Simulation summary

When N on the Si site (N_Si) in beta-Si3N4 in No. 176 (charge -3, atom: N with 2 N at 1.48 to 1.62 Å and 1 Si at 1.89 Å, part of the defect) is calculated with r²SCAN ΔSCF (remark: such values missed their lab check), the core-level N 1s binding-energy shift (relative to the mean over N's sites in the perfect crystal) is -0.74 eV, the initial-state part of the N 1s shift (relative to the mean over N's sites in the perfect crystal) is -0.42 eV and the final-state (screening) part of the N 1s shift (relative to the mean over N's sites in the perfect crystal) is -0.32 eV.

We ran r²SCAN ΔSCF on r²SCAN+rVV10 geometries on an N atom (in C2H6N; bonded to 2 C, and to Ru of the surface) of reacted W(NtBu)2(NMe2)2 (split into C10H24N3W (on Ru) and C2H6N (on Ru)) on bare Ru(0001) (coverage 0.63 per nm²) (remark: not checked against measurements; other products may be lower) and found that its core-level N 1s binding-energy shift (relative to N bonded to 2 C and W in gaseous W(NtBu)2(NMe2)2, after adding the adsorbate-free surface's work function) is -0.86 eV, its initial-state part of the N 1s shift (relative to N bonded to 2 C and W in gaseous W(NtBu)2(NMe2)2, after adding the adsorbate-free surface's work function) is 1.50 eV and its final-state (screening) part of the N 1s shift (relative to N bonded to 2 C and W in gaseous W(NtBu)2(NMe2)2, after adding the adsorbate-free surface's work function) is -2.36 eV.

When an N atom (bonded to 2 H and C, and to Si of the surface) of intact adsorbed BuNH2 on dried amorphous SiO2, with strained, exposed Si and 1.4 free OH per nm² (coverage 0.69 per nm²) is calculated with PBEsol ΔSCF on r²SCAN+rVV10 geometries (remark: not checked against measurements; one small patch, and a learned potential made the glass; the surface is metastable, as it has a lower form), the core-level N 1s binding-energy shift (relative to N bonded to 2 H and C in gaseous BuNH2) is 2.64 eV.

When Ge substituting for Ga (Ge_Ga) in wurtzite GaN in No. 186 (charge +1, atom: N with 1 Ge at 1.88 Å and 3 Ga at 1.99 to 2.00 Å, 1.9 Å from the defect) is calculated with r²SCAN ΔSCF (remark: such values missed their lab check), the core-level N 1s binding-energy shift (relative to the perfect crystal) is 0.94 eV, the initial-state part of the N 1s shift (relative to the perfect crystal) is 0.97 eV and the final-state (screening) part of the N 1s shift (relative to the perfect crystal) is -0.03 eV.

When an N atom (bonded to 3 Si at 1.69 to 1.97 Å; 2.0 Å from the defect's centre; 0.6 Å into the amorphous Si3N4 from the interface) at a Si dangling bond (backed by three N) (charge -1; 2.5 Å into the amorphous Si3N4 from the interface) in a stack of SiO2 on the Si3N4 substrate in model 2 is calculated with PBEsol ΔSCF on HSE06 geometries (remark: atoms' shifts narrowly missed their lab check; one small model of the interface), the core-level N 1s binding-energy shift (relative to the same atom without the defect) is -1.53 eV, the initial-state part of the N 1s shift (relative to the same atom without the defect) is -1.26 eV and the final-state (screening) part of the N 1s shift (relative to the same atom without the defect) is -0.27 eV.

We ran HSE06 ΔSCF on r²SCAN+rVV10 geometries on an N atom (in C6H16HfN2; bonded to 2 C and Hf, and to Hf of the surface) of the adsorbed product of the step O-H* + O-Hf(NEtMe)3* → (O)2Hf(NEtMe)2* + HNEtMe (earlier: Hf(NEtMe)4 binds at O-H and loses NEtMe as HNEtMe) on hydroxyl-covered monoclinic HfO2(001) with a bridging OH density of 7.6 × 10¹⁴ cm⁻² (coverage 0.95 per nm²) (remark: not checked against measurements; the product may have lower forms) and found that its core-level N 1s binding-energy shift (relative to N bonded to 2 C and Hf in gaseous Hf(NEtMe)4) is 0.14 eV.

We ran PBEsol ΔSCF on r²SCAN geometries on Zr substituting for In complexed with N substituting for O (Zr_In–N_O) in c-In2O3 (charge 0, on the In site with 6 O at 2.13 to 2.23 Å, atom: N with 1 Zr at 2.07 Å and 3 In at 2.13 to 2.21 Å, part of the defect) (remark: such values missed their lab check) and found that its core-level N 1s binding-energy shift (relative to N on O's site at charge -1) is 0.39 eV.

We ran r²SCAN ΔSCF on r²SCAN+rVV10 geometries on an N atom (bonded to H and 2 C, and to Al of the surface) of intact adsorbed HNEt2 on amorphous Al2O3 with 7.2 OH per nm² (coverage 0.90 per nm²) (remark: not checked against measurements; one small patch, and a learned potential made the glass; the surface is metastable, as it has a lower form) and found that its core-level N 1s binding-energy shift (relative to N bonded to H and 2 C in gaseous HNEt2) is 1.20 eV, its initial-state part of the N 1s shift (relative to N bonded to H and 2 C in gaseous HNEt2) is 2.31 eV and its final-state (screening) part of the N 1s shift (relative to N bonded to H and 2 C in gaseous HNEt2) is -1.11 eV.

When an N atom (in H4HfN2; bonded to 2 H and Hf; accepting an H bond from N; one of 2 alike) of the adsorbed product of the step N-H* + N-Hf(NH2)3* → (N)2Hf(NH2)2* + NH3 (earlier: HfCl4 binds at N-H and loses Cl as HCl, then NH3 replaces the grafted group's Cl with NH2, releasing HCl (three times)) on AlN(10-10), with one NH2 on each top Al and one H on each top N (coverage 1.08 per nm²) is calculated with HSE06 ΔSCF on r²SCAN+rVV10 geometries (remark: not checked against measurements; the product may have lower forms), the core-level N 1s binding-energy shift (relative to N bonded to 3 H in gaseous NH3) is -3.29 eV.

We ran RPBE ΔSCF on r²SCAN+rVV10 geometries on an N atom (bonded to N and O) of intact adsorbed N2O on Ir(111), with a quarter layer of O in fcc hollows (2×2) (coverage 0.98 per nm²) (remark: not checked against measurements; at best metastable, as a reacted form is lower) and found that its core-level N 1s binding-energy shift (relative to N bonded to N and O in gaseous N2O, after adding the adsorbate-free surface's work function) is -3.97 eV.

When an N atom (bonded to 4 Ti at 1.94 to 2.32 Å and 1 La at 2.34 Å; bonded to the added La; in the electrode's outer plane) at La on Ti's site (0.5 Å outside the electrode's outer plane) in a stack of (010)-oriented monoclinic HfO2 between two (001)-oriented TiN electrodes with O added at an areal density of 3.7 nm⁻² is calculated with LAK ΔSCF on r²SCAN geometries (remark: atoms' shifts narrowly missed their lab check; one small model of the interface), the core-level N 1s binding-energy shift (relative to the same atom without the defect) is -0.56 eV.

We ran PBEsol ΔSCF on r²SCAN geometries on an interstitial N atom complexed with a substitutional Ge atom (N_i–Ge_Si) in Si-I (charge -1, atom: N with 2 Si at 1.64 Å, part of the defect) (remark: such values missed their lab check; one k-point can split like atoms by about 0.3 eV) and found that its core-level N 1s binding-energy shift (relative to N on Si's site at charge -1) is -2.20 eV.